First-principles data

Mg$_3$PtAu$_2$(101) (space group P4/mmm), 12.1-Å-thick slab
functional: BEEF-vdW
remark: doubtful: it includes the strain energy of another functional's geometry
surface formation energy: 1.16 J/m2

Ba$_2$GeBi$_2$(010) (space group C2/m), 9.2-Å-thick slab
functional: LDA
remark: doubtful: it includes the strain energy of another functional's geometry
surface formation energy: 0.63 J/m2

GaB$_4$As$_5$(100) (space group Imm2), 6.9-Å-thick slab
functional: PET-OMat-S (machine-learned potential)
surface formation energy: 0.99 J/m2

UNiSb$_2$(100) (space group P4/nmm), 8.6-Å-thick slab
functional: vdW-DF2
remark: doubtful: it includes the strain energy of another functional's geometry
surface formation energy: 0.59 J/m2

BaMgO$_2$(001) (space group Pnma), 6.0-Å-thick slab
functional: HISS+SOC
remark: doubtful: it includes the strain energy of another functional's geometry
surface formation energy: 0.87 J/m2

WIr$_2$Ga(110) (space group P4/mmm), 8.0-Å-thick slab
functional: PBEsol
surface formation energy: 2.82 J/m2

P$_4$N$_6$O(010) (space group Pnnm), 3.4-Å-thick slab
functional: r2SCAN
surface formation energy: 1.41 J/m2

Mg$_2$AgGaS$_4$(100) (space group I$\bar{4}$2m), 14.2-Å-thick slab
functional: PBEsol
surface formation energy: 0.88 J/m2

PtAl$_4$Ge(101) (space group P4/mmm), 6.9-Å-thick slab
functional: BLYP
remark: doubtful: it includes the strain energy of another functional's geometry
surface formation energy: 0.62 J/m2

CuCo$_2$As$_2$O$_8$(001) (space group P$\bar{1}$), 12.4-Å-thick slab
functional: HISS
remark: doubtful: it includes the strain energy of another functional's geometry
surface formation energy: 0.42 J/m2

GaAl$_4$As$_2$Sb$_3$(010) (space group Cm), 8.4-Å-thick slab
functional: r2SCAN
surface formation energy: 0.67 J/m2

CdSbP(100) (space group C2), 4.4-Å-thick slab
functional: HSE06
surface formation energy: 0.39 J/m2

PdNi$_3$B$_2$(110) (space group Fmm2), 5.6-Å-thick slab
functional: PBEsol
remark: doubtful: the cells may differ in a second way, such as a distortion that only some of them made, so their differences needn't come from the stated change
surface formation energy: 2.30 J/m2

MoPd$_2$(100) (space group Cmcm), 8.2-Å-thick slab
functional: LDA
remark: doubtful: it includes the strain energy of another functional's geometry
surface formation energy: 2.89 J/m2

Ti$_2$TaCo$_3$(001) (space group Imma), 11.8-Å-thick slab
functional: HSE06
remark: doubtful: it includes the strain energy of another functional's geometry
surface formation energy: 2.66 J/m2

TiFeSi(010) (space group Pnma), 5.8-Å-thick slab
functional: vdW-DF3-opt2
surface formation energy: 2.91 J/m2

Co5Te6 (space group R-3), (10-11) surface, 10.8 Å film
functional: PBEsol
surface formation energy: 0.72 J/m2

TiRhCuSn(110) (space group F$\bar{4}$3m), 8.8-Å-thick slab
functional: PBEsol
surface formation energy: 1.58 J/m2

V$_2$MoGe$_6$(001) (space group C222), 19.7-Å-thick slab
functional: PBEsol
surface formation energy: 1.64 J/m2

BaWN$_3$(010) (space group C2/m), 5.8-Å-thick slab
functional: PBEsol
surface formation energy: 0.89 J/m2

Mg$_3$Zn$_2$(100) (space group Immm), 4.4-Å-thick slab
functional: LDA
surface formation energy: 0.94 J/m2

Co2PdNi3 (space group C2/m), (100) surface, 8.2 Å film
functional: r2SCAN
surface formation energy: 1.91 J/m2

BaCaSn(001) (space group Pnma), 14.3-Å-thick slab
functional: PBEsol+D3(BJ)
remark: doubtful: it includes the strain energy of another functional's geometry
surface formation energy: 0.93 J/m2

Pd4NiIn5 (space group P4/mmm), (110) surface, 9.1 Å film
functional: HSE06
remark: doubtful: it includes the strain energy of another functional's geometry
surface formation energy: 0.91 J/m2